Simulation summary

Within r²SCAN+rVV10, MoCl5 on hydroxylated w-ZnO(0001) with 5.6 bridge-bonded OH per nm² (adsorbed as the whole molecule, 0.92 per square nanometre) (remark: partly dissociated, with a bond stretched by over 18%; the slab has an unscreened polarization field; at best metastable, as a reacted form is lower in r2SCAN+rVV10; a bond of the surface opens) is found to have a shortest bond from adsorbate Cl to surface Zn of 2.30 Å, a shortest bond from adsorbate Mo to surface O of 1.73 Å, a shortest hydrogen bond (O-H···Cl, from the surface's H to the acceptor) of 2.29 Å and a largest change in Mo-Cl bond length on adsorption of 0.441 Å.